First-principles data

We ran strained cells' levels (r2SCAN, without spin-orbit coupling) on half-Heusler VCoSn (F-43m) (temperature: 300, bands: hse06, carriers: holes, doping: 19) and found that its holes' deformation potential is 0.9 eV.